Calculated properties

When Mg2Rh2Ga3 [C2/m] is calculated with r2SCAN meta-GGA, the heat of formation is -0.57 eV per atom.
When Cd3Se2Te [P31m] is calculated with N12, the heat of formation is -0.47 eV per atom.
When CsMg3ZnBiAs2 [Pmm2] is calculated with HSE06 hybrid DFT, the heat of formation is -0.55 eV per atom.
When Mg2Zr4CN [P-3m1] is calculated with DFT-LDA (remark: doubtful: it includes the strain energy of another functional's geometry), the heat of formation is -0.85 eV per atom.
When ordered In0.625Ga0.375Te [Pm] is calculated with SCAN (remark: doubtful: it includes the strain energy of another functional's geometry), the heat of formation is -0.27 eV per atom.
We ran HSE06+D3(BJ) on TiS2 (titanium(IV) sulfide) [C2/m] (remark: doubtful: it includes the strain energy of another functional's geometry) and found that its heat of formation is -1.30 eV per atom. Experimentally, TiS2 (A (low-temperature solid), P-3m1) has a formation enthalpy of -407.1 kJ/mol (298 K).
When C15 TaCo2 [Fd-3m] is calculated with vdW-DF-cx (remark: doubtful: it includes the strain energy of another functional's geometry), the heat of formation is -0.26 eV per atom.
When Mn4Hg2S5Se [P3m1] is calculated with r2SCAN meta-GGA, the heat of formation is -0.76 eV per atom.
We ran PET-OMAD-S (machine-learned potential) on LaInGa [P6_3/mmc] and found that its heat of formation is -0.52 eV per atom.
We ran optB88-vdW on Ni5AuCu4Bi2 [Cm] (remark: doubtful: it includes the strain energy of another functional's geometry) and found that its heat of formation is 0.24 eV per atom.
We ran WC on Cu2HgSiSeTe3 [Cm] (remark: doubtful: it includes the strain energy of another functional's geometry) and found that its heat of formation is -0.05 eV per atom.
When LaRuSi2 [Cmcm] is calculated with vdW-DF-C09 (remark: doubtful: it includes the strain energy of another functional's geometry), the heat of formation is -0.82 eV per atom.
We ran r2SCAN meta-GGA on PbCdTeSe [P4/mmm] and found that its heat of formation is -0.46 eV per atom.
When Lu2AsTe [P-3m1] is calculated with r2SCAN meta-GGA, the heat of formation is -1.51 eV per atom.
When BeCd2HgS4 [I-42m] is calculated with HSE06 hybrid DFT, the heat of formation is -0.69 eV per atom.
We ran SCAN on Hf2WSi3C6 [P3m1] (remark: doubtful: it includes the strain energy of another functional's geometry) and found that its heat of formation is -0.02 eV per atom.